B11 AgTi, +1.2% shear strain between [100] and [001] by r2SCAN → density of states within about 0.2 eV of the Fermi level 0.405 states/eV per atom, mean Fermi velocity 4.461 10⁵ m/s, energy relative to the unstrained cell 0.487 meV/atom, shear stress 0.755 GPa